Formula  Symmetry  Case  Theory  Remark  Result  experimental value
Mo2 O11 Ta2  No. 166  (0001)-oriented surface  band alignment in G0W0 (on r2SCAN's bands)  -  ionisation energy by G0W0 9.96 eV; electron affinity by G0W0 at the most stable face 5.40 eV  -
NbO2(NO3)  P-1  (010) surface  band alignment in G0W0 (on r2SCAN's bands)  -  ionisation energy by G0W0 9.68 eV; electron affinity by G0W0 at the most stable face 5.32 eV  -
CsH (cesium hydride)  No. 221  (1 1 0)-oriented surface, atoms: as cut  band alignment in G0W0 (on r2SCAN's bands)  -  ionisation energy by G0W0 4.75 eV; electron affinity by G0W0 -0.15 eV  -
F4 In2 O2  No. 12  (0 0 1)-oriented surface  band alignment in G0W0 (on r2SCAN's bands)  -  ionisation energy by G0W0 9.34 eV; electron affinity by G0W0 4.48 eV  -
BePo (beryllium polonide)  No. 186  (10-10)-oriented surface  band alignment in G0W0 (on r2SCAN's bands)  -  ionisation energy by G0W0 5.60 eV; electron affinity by G0W0 2.82 eV  -
Ba2 Cl2 K1 P1  No. 194  (0001)-oriented surface  G0W0@r2SCAN, with the vacuum from r2SCAN  -  ionisation energy by G0W0 1.93 eV; electron affinity by G0W0 -0.70 eV  -
Cs1 Ga1 P4 Si3  No. 11  (0 0 1)-oriented surface  band alignment in G0W0 (on r2SCAN's bands)  -  ionisation energy by G0W0 2.31 eV; electron affinity by G0W0 at the most stable face -0.11 eV  -
MoO2Cl2 (molybdenum dioxydichloride)  No. 36  (1 0 0)-oriented surface  band alignment in G0W0 (on r2SCAN's bands)  -  ionisation energy by G0W0 9.32 eV; electron affinity by G0W0 at the most stable face 5.22 eV  -
HgCdAs4O12  C2/m  (011) surface  band alignment in G0W0 (on r2SCAN's bands)  about 0.3 eV less on a face of like energy  ionisation energy by G0W0 9.22 eV; electron affinity by G0W0 at the most stable face 5.59 eV  -
Zn2PI  I-42d  (101) surface  G0W0@r2SCAN, with the vacuum from r2SCAN  -  ionisation energy by G0W0 6.54 eV; electron affinity by G0W0 3.47 eV  -
Cd5 Cl1 H1 S6 Zn1  No. 31  (0 1 0)-oriented surface  band alignment in G0W0 (on r2SCAN's bands)  -  ionisation energy by G0W0 8.13 eV; electron affinity by G0W0 at the most stable face 5.37 eV  -
AlSbO4 (aluminum antimonate)  No. 109  (1 0 0)-oriented surface  band alignment in G0W0 (on r2SCAN's bands)  -  ionisation energy by G0W0 9.83 eV; electron affinity by G0W0 at the most stable face 5.41 eV  -
Au1 Cs2 I5  No. 107  (1 0 0)-oriented surface  band alignment in G0W0 (on r2SCAN's bands)  about 1.2 eV less on a face of like energy  ionisation energy by G0W0 6.38 eV; electron affinity by G0W0 4.96 eV; barrier for holes from silicon by G0W0 at the most stable face 0.45 eV  -
CrSn2O4(PO4)2  P21/c  (001) surface  band alignment in G0W0 (on r2SCAN's bands)  -  ionisation energy by G0W0 10.82 eV; electron affinity by G0W0 5.80 eV  -
Al4CO4  Cmc21  (100) surface  band alignment in G0W0 (on r2SCAN's bands)  -  ionisation energy by G0W0 8.28 eV; electron affinity by G0W0 2.01 eV  -
P3 S6 Tm7  No. 162  (2-1-12)-oriented surface, against: TiO2  G0W0@r2SCAN, with the vacuum from r2SCAN  4f levels left out  ionisation energy by G0W0 5.48 eV; electron affinity by G0W0 4.02 eV  -
B3 C3 Li1 Mg1  No. 182  (0001)-oriented surface  band alignment in G0W0 (on r2SCAN's bands)  -  ionisation energy by G0W0 4.05 eV; electron affinity by G0W0 at the most stable face 2.20 eV  -
Ti12GeW2O32  C2  (001) surface  band alignment in G0W0 (on r2SCAN's bands)  about 0.5 eV more on a face of like energy; a learned potential puts a cut that couldn't be used 0.15 J/m² lower  ionisation energy by G0W0 8.16 eV; electron affinity by G0W0 at the most stable face 4.22 eV  -
ScSbO4  P21/c  (11-1) surface  band alignment in G0W0 (on r2SCAN's bands)  -  ionisation energy by G0W0 9.26 eV; electron affinity by G0W0 at the most stable face 4.56 eV  -
Al2 Ba1 Ge2 N6 Sr1  No. 26  (1 1 0)-oriented surface  G0W0@r2SCAN, with the vacuum from r2SCAN  about 1.1 eV more on a face of like energy  ionisation energy by G0W0 3.63 eV; electron affinity by G0W0 0.00 eV  -
Mo1 O14 Sn2 Ti2 W1  No. 2  (0 0 1)-oriented surface  band alignment in G0W0 (on r2SCAN's bands)  -  ionisation energy by G0W0 9.79 eV; electron affinity by G0W0 at the most stable face 6.49 eV  -
2H-silicon carbide  No. 186  (10-10)-oriented surface, against: water  band alignment in G0W0 (on r2SCAN's bands)  -  ionisation energy by G0W0 6.69 eV; electron affinity by G0W0 3.18 eV; margin for making hydrogen at pH 7 by G0W0 0.84 eV; margin for making oxygen at pH 7 by G0W0 1.44 eV; limiting margin for splitting neutral water by G0W0 at the most stable face 0.84 eV  SiC (6H, P63mc): electron affinity 3.7 eV (300 K); SiC (cubic, F-43m): ionisation energy 7 eV (photoemission threshold)
Al1 In1 O6 Te1  No. 163  (10-12)-oriented surface  band alignment in G0W0 (on r2SCAN's bands)  about 1.0 eV less on a face of like energy  ionisation energy by G0W0 9.86 eV; electron affinity by G0W0 at the most stable face 5.08 eV  -
In1 Mo1 Nb1 O7  No. 29  (0 1 0)-oriented surface  band alignment in G0W0 (on r2SCAN's bands)  -  ionisation energy by G0W0 9.91 eV; electron affinity by G0W0 at the most stable face 5.82 eV  -
antifluorite rubidium telluride  No. 225  (1 1 1)-oriented surface  band alignment in G0W0 (on r2SCAN's bands)  -  ionisation energy by G0W0 4.80 eV; electron affinity by G0W0 at the most stable face 1.09 eV  Rb2Te (phase not stated): ionisation energy 3.7 eV (photoemission threshold), electron affinity 0.5 eV
Sr2TeBr2  P-3m1  (11-20) surface  band alignment in G0W0 (on r2SCAN's bands)  -  ionisation energy by G0W0 6.39 eV; electron affinity by G0W0 1.53 eV  -
Be2 N2 Sr1  No. 140  (1 0 0)-oriented surface  G0W0@r2SCAN, with the vacuum from r2SCAN  -  ionisation energy by G0W0 4.47 eV; electron affinity by G0W0 0.89 eV  -
As3 Ge2 Li1 O12  No. 167  (10-14)-oriented surface  band alignment in G0W0 (on r2SCAN's bands)  -  ionisation energy by G0W0 9.71 eV; electron affinity by G0W0 at the most stable face 4.19 eV  -
monoclinic bismuth scandate  -  (1 1 1)-oriented surface  band alignment in G0W0 (on r2SCAN's bands)  -  ionisation energy by G0W0 6.42 eV; electron affinity by G0W0 at the most stable face 2.24 eV  -
B4 C4 Li2 Mg1  No. 13  (1 0 0)-oriented surface  band alignment in G0W0 (on r2SCAN's bands)  -  ionisation energy by G0W0 2.84 eV; electron affinity by G0W0 at the most stable face 0.82 eV  -
BeF2  R-3m  (0001) surface  band alignment in G0W0 (on r2SCAN's bands)  -  ionisation energy by G0W0 14.33 eV; electron affinity by G0W0 0.23 eV  -
K1 Rb1 Se2  No. 189  (11-20)-oriented surface  band alignment in G0W0 (on r2SCAN's bands)  from the mean of two faces 0.3 eV apart; about 0.9 eV more on a face of like energy  ionisation energy by G0W0 4.41 eV; electron affinity by G0W0 at the most stable face 1.21 eV  -